When C2H6 adsorbed on the Rh (211) facet is calculated with r2SCAN+rVV10//rev-vdW-DF2 (remark: the same calculation in rev-vdW-DF2 missed its lab check; the slab's lower magnetic state isn't used), the E_ad (negative = bound) is -0.56 eV and the ΔE_f [CH4(g)/H2(g) reference] is 0.25 eV.
We ran r2SCAN meta-GGA on a Ga atom (bonded to 5 O; 3.24 Å from the defect) at an O vacancy holding one H (charge -1; as H on metal; the missing O was bonded to 3 In and 1 Ga; nearest metals In at 2.0 Å, Ga at 2.1 Å, In at 2.2 Å, In at 2.4 Å and Ga at 3.2 Å) in In-Ga-O in the amorphous phase (In:Ga at. ratio 1:1) (remark: such values missed their lab check; a learned potential made the glass; it may ionize in a larger cell; metals trap two of the electrons, and in HSE06 such forms are almost never as stable as charge +1) and found that its ⁷¹Ga C_Q is -13.2 MHz and its EFG asymmetry parameter η is 0.29.